HfPd₅Cu₂(100) slab (I4/mmm), 4.0 Å thin film / GGA-PBEsol / density of states within about 0.2 eV of the Fermi level 0.248 states/eV per atom
SrCa₂As₂P (Amm2) / GGA-PBEsol / formation energy -1.08 eV per atom